Calculated properties

Task: estimate the GGA-PBEsol result for Si incorporated on the As sublattice (Si_{As}) in Hf6MnAs2 (P-62m) (sublattice concentration 1/6).
Answer: substitutional energy 0.6 eV

Q: What does r²SCAN+rVV10 give for W incorporated on the Cr sublattice (W_{Cr}) in CrFeIr2 (Pmm2) (sublattice concentration 1/8) (remark: doubtful: it includes the strain energy of another functional's geometry)?
A: The substitutional energy is -1.5 eV.

Q: What does GGA-PBEsol give for Ge incorporated on the Si sublattice (Ge_{Si}) (4-fold site) in Sr2MgPd4Si3 (P-4m2) (sublattice concentration 1/12)?
A: The substitutional energy is -0.1 eV.

Q: What does HSE give for Se incorporated on the P sublattice (Se_{P}) in CdGePAs (Cc) (sublattice concentration 1/8) (remark: doubtful: it includes the strain energy of another functional's geometry)?
A: The substitutional energy is 0.5 eV.

Q: What does PET-OMat-S (machine-learned potential) give for Ni incorporated on the Pt sublattice (Ni_{Pt}) (6-fold site) in La3Pt4Ga4 (C2/m) (sublattice concentration 1/12)?
A: The substitutional energy is 1.2 eV.

Q: What does GGA-PBEsol give for vanadium incorporated on the Ti sublattice in Cr2TiTa2C5 (R3m) (sublattice concentration 1/4) (remark: not the ground state; doubtful: the cells may differ in a second way, such as a distortion that only some of them made, so their differences needn't come from the stated change)?
A: The substitutional energy is 0.8 eV.

Q: What does HSE give for Sn incorporated on the Pd sublattice (Sn_{Pd}) (next to 2 Pd and 8 Ti) in Ti3Pd5 (P4/mmm) (sublattice concentration 1/20)?
A: The substitutional energy is 0.4 eV.

Q: What does GGA-PBEsol give for Sb incorporated on the Si sublattice (Sb_{Si}) in YRh4Si2 (P4_2/mnm) (sublattice concentration 1/8)?
A: The substitutional energy is 1.4 eV.

Task: estimate the r²SCAN result for Fe incorporated on the Nb sublattice (Fe_{Nb}) in Nb2C (P-3m1) (sublattice concentration 1/18).
Answer: substitutional energy 2.5 eV

Q: What does LDA give for Rh incorporated on the Pd sublattice (Rh_{Pd}) in Pd3In (Pm-3m) (sublattice concentration 1/24) (remark: doubtful: it includes the strain energy of another functional's geometry)?
A: The substitutional energy is 0.7 eV.

Q: What does r²SCAN give for Fe incorporated on the Ir sublattice (Fe_{Ir}) in IrGaAl4 (Fddd) (sublattice concentration 1/4)?
A: The substitutional energy is 2.9 eV.

Task: estimate the HSE result for Cr incorporated on the Ca sublattice (Cr_{Ca}) in fluorite CaF2 (sublattice concentration 1/8).
Answer: substitutional energy 4.5 eV

Task: estimate the LDA result for Al incorporated on the Ge sublattice (Al_{Ge}) in Ag2FeGeSe4 (Pm) (sublattice concentration 1/4) (remark: doubtful: it includes the strain energy of another functional's geometry).
Answer: substitutional energy -1.8 eV

Q: What does WC give for Ge incorporated on the Al sublattice (Ge_{Al}) in Sr2AlBiO6 (P2_1/c) (sublattice concentration 1/4) (remark: doubtful: it includes the strain energy of another functional's geometry)?
A: The substitutional energy is 3.1 eV.

Q: What does SevenNet-l3i5 (machine-learned potential) give for Ir incorporated on the Co sublattice (Ir_{Co}) in LaCo (P6_3/mmc) (sublattice concentration 1/16)?
A: The substitutional energy is -1.3 eV.

Q: What does SevenNet-l3i5 (machine-learned potential) give for Se substituting for O in rock-salt ZnO (Fm-3m) (1 in 27)?
A: The substitutional energy is 3.8 eV.